Calculated properties

Ca3Au4Ge2 (C2/m), neutral Au vacancy (9-fold site), 36-atom cell
functional: r2SCAN+SOC
DOS within ~0.4 eV of EF: 0.420 states/eV per atom